At the r²SCAN+rVV10 level, VAgBaS₄ (space group P2₁/m) shows a mean Bader charge on silver atoms of 0.47 e, a mean Bader charge on barium atoms of 1.53 e, a mean Bader charge on vanadium atoms of 1.58 e and a mean Bader charge on sulfur atoms of -0.90 e. At the DFT-r2SCAN level, Sn₂In₃ (space group Immm) shows an indium 5s occupation number per atom of 1.4, a barycentre of the filled part of the In 5s band referenced to the Fermi energy of -4.48 eV, an indium 5p occupation number per atom of 1.7, a barycentre of the filled part of the In 5p band referenced to the Fermi energy of -3.85 eV, a tin 5s occupation number per atom of 1.6 and a barycentre of the filled part of the Sn 5s band referenced to the Fermi energy of -6.47 eV. At the r²SCAN+U+rVV10 level, PdMn₂KBr₈ (space group P1̄) shows an electron effective mass m_n* (density of states) of 3.4 mₑ, a conduction-band effective DOS at room temperature of 1.6e+20 per cm³, a gap to the next-higher conduction band in the same spin channel of 0.16 eV, a hole effective mass m_p* of 9.2 mₑ, a m*_DOS,h of 9.1 mₑ and an effective valence band density of states (300 K) of 6.9e+20 per cm³. According to r²SCAN+rVV10 shifted to the HSE06 gap, GaKCl₃ (space group P2₁/c) has a direct absorption onset at α = 1 μm⁻¹ of 5.33 eV, a calculated onset energy in excess of the band gap E_g of 0.07 eV, a direct absorption onset at α = 10 μm⁻¹ of 5.33 eV, a direct absorption coefficient at 589 nm of 0.00 per μm and a maximum theoretical PV efficiency for a 0.5-micrometer-thick absorber (direct absorption only) of 0.0 %. According to DFT-r2SCAN, GaHgLiF₆ (space group P3̄1c) has a mean Li Bader volume of 2.8 Å^3, a mean Hg Bader volume of 18.1 Å^3, a mean Ga Bader volume of 6.4 Å^3 and a mean F Bader volume of 13.8 Å^3. At the DFT-r2SCAN level, Zn₂MgSr₂Ba₅ (space group P4/mbm) shows a mean Ba Bader volume of 40.9 Å^3, a mean Sr Bader volume of 49.9 Å^3, a mean Mg Bader volume of 61.8 Å^3 and a mean Zn Bader volume of 51.6 Å^3. At the r²SCAN+U level, CrLa₂SbO₇ (space group Imma) shows a hole eff. mass (a direction) of 1.4 mₑ, a hole mass parallel to the c-axis of 2.0 mₑ and a b-axis hole effective mass of 3.6 mₑ. At the DFT-r2SCAN level, InPd₆Sr₂Si (space group C2/m) shows a worst-axis resistivity scaling figure of merit ρ_0 × λ of 32.2 ×10⁻¹⁶ Ω m². At the DFT-r2SCAN level, CuRu₂Y₄ (space group R3̄m) shows an ε_2^inter(0.5 eV) of 53, an ε_2^inter(0.75 eV) of 47, an ε_2^inter(1 eV) of 39, an ε_2^inter(1.25 eV) of 28, an ε_2^inter(1.5 eV) of 27 and an ε_2^inter(2 eV) of 20. According to DFT-r2SCAN, Ni₈Sr₂P (space group Amm2) has an E_f of -0.2 eV per atom. According to r²SCAN+U, LiTlPuCl5 (space group C2/c) has a volume magnetization μ_0M of 0.24 T. At the DFT-r2SCAN level, PtBaAsO₆ (space group P312) shows a partial DOS of Ba 5d states at E_F per eV and Ba atom of 0.014, a partial DOS of Pt 5d states at E_F per eV and Pt atom of 0.45, a partial DOS of As 4s states at E_F per eV and As atom of 0.002, a partial DOS of As 4p states at E_F per eV and As atom of 0.011 and a partial DOS of O 2p states at E_F per eV and O atom of 0.13.